Simulation summary

CaBi2RuO6 (R3), neutral Bi vacancy (site 1 of 2), 30-atom cell by HISS → cell spin magnetic moment 9 μ_B, maximum atom-resolved spin moment 1.967 μ_B
antifluorite Li2O, cadmium replacing lithium, 1 in 32 by DFT-r2SCAN → cell spin magnetic moment 1 μ_B, maximum atom-resolved spin moment 0.127 μ_B
argutite (GeO2), lithium replacing germanium, 1 in 8 by r2SCAN+D3(BJ) → cell spin magnetic moment 3 μ_B, maximum atom-resolved spin moment 0.370 μ_B
SrH2PbO2Br2 (Cm), N substituting for O (2-fold site), 1 in 16 by DFT-PBEsol → cell spin magnetic moment 1 μ_B
two-layer pseudowollastonite (CaSiO3), indium replacing calcium (site 2 of 2), 1 in 6 by DFT-r2SCAN → cell spin magnetic moment 1 μ_B
tetragonal ordered BaZr0.5Ti0.5O3 (P4mm), iron replacing titanium, 1 in 4 by DFT-PBEsol → cell spin magnetic moment 4 μ_B, maximum atom-resolved spin moment 2.971 μ_B
orthorhombic SrSnO3 (Imma), phosphorus replacing oxygen (4-fold site), 16.7% P by revTPSS → cell spin magnetic moment 1 μ_B, maximum atom-resolved spin moment 0.346 μ_B
KGeVCl6 (P312), neutral Cl interstitial, 27-atom cell by DFT-PBEsol → cell spin magnetic moment 5 μ_B, maximum atom-resolved spin moment 1.577 μ_B
orthorhombic ordered InP0.5As0.5 (Pmm2), neutral vacancy on the indium sublattice (site 2 of 5), 32-atom cell by AM05 (remark: doubtful: the moment doesn't fit the electron count, so bands are partly filled on this k-mesh) → cell spin magnetic moment 1.161 μ_B, maximum atom-resolved spin moment 0.267 μ_B
trigonal Ga2AlPAs2 (P3m1), neutral vacancy on the arsenic sublattice (site 3 of 4), 48-atom cell by DFT-r2SCAN (remark: doubtful: the moment doesn't fit the electron count, so bands are partly filled on this k-mesh) → cell spin magnetic moment 0.778 μ_B, maximum atom-resolved spin moment 0.082 μ_B
trigonal CaCuAs (P31m), cobalt replacing copper, 1 in 9 by DFT (LDA) → cell spin magnetic moment 0.000 μ_B, maximum atom-resolved spin moment 0.000 μ_B
triclinic NaIBr3 (P-1), sulfur replacing bromine (3-fold site), 1 in 18 by DFT-PBEsol → cell spin magnetic moment 1 μ_B, maximum atom-resolved spin moment 0.390 μ_B
MoSSe, antimony replacing selenium in a sheet, 1 in 12 by r2SCAN+D3(BJ)-ATM → cell spin magnetic moment 1 μ_B, maximum atom-resolved spin moment 0.218 μ_B
Sr2HfS4 (Pbam), F substituting for S (next to 2 Hf), 1 in 16 by r2SCAN+D3(BJ)-ATM (remark: doubtful) → cell spin magnetic moment 0.333 μ_B, maximum atom-resolved spin moment 0.055 μ_B
rhombohedral Mg3Al2Se6 (R3), neutral antisite aluminum on the magnesium sublattice, 33-atom cell by DFT-PBEsol (remark: doubtful) → cell spin magnetic moment 0.003 μ_B, maximum atom-resolved spin moment 0.000 μ_B
rhombohedral Al7P3As4 (R3m), neutral vacancy on the arsenic sublattice (site 4 of 4), 42-atom cell by DFT (LDA) (remark: doubtful) → cell spin magnetic moment 0.107 μ_B, maximum atom-resolved spin moment 0.024 μ_B
tetragonal BaLa2MnS5 (I4/mcm), zirconium replacing lanthanum, 1 in 8 by DFT-r2SCAN (remark: not the ground state) → cell spin magnetic moment 19 μ_B, maximum atom-resolved spin moment 4.088 μ_B
Ag6SiSO8 (I41/amd), Se substituting for Ag (5-fold site), 1 in 12 by DFT-PBEsol → cell spin magnetic moment 0.996 μ_B, maximum atom-resolved spin moment 0.212 μ_B
hexagonal Rb2K4SbBi (P-6m2), strontium replacing rubidium (next to 3 Bi and 6 K), 25% Sr by DFT-r2SCAN → cell spin magnetic moment 0.920 μ_B, maximum atom-resolved spin moment 0.087 μ_B
AlB4N5 (I-4), Pb substituting for Al, 1 in 4 by mBJ → cell spin magnetic moment 1 μ_B, maximum atom-resolved spin moment 0.180 μ_B
stannite Cu2HgSiTe4, iridium replacing copper, 1 in 8 by DFT-PBEsol (remark: doubtful) → cell spin magnetic moment 0.203 μ_B, maximum atom-resolved spin moment 0.061 μ_B
CuInSiTe4 (I-4), Mn substituting for Cu, 1 in 5 by DFT-PBEsol → cell spin magnetic moment 4 μ_B, maximum atom-resolved spin moment 3.763 μ_B
monoclinic NiTeO4 (P21/c), sulfur replacing oxygen (next to 2 Ni and 1 Te), 1 in 24 by r2SCAN+rVV10 → cell spin magnetic moment 0.000 μ_B, maximum atom-resolved spin moment 1.681 μ_B
trigonal ordered Mg0.5Zn0.5S (P3m1), gold replacing magnesium, 1 in 9 by optPBE-vdW → cell spin magnetic moment 0.998 μ_B, maximum atom-resolved spin moment 0.254 μ_B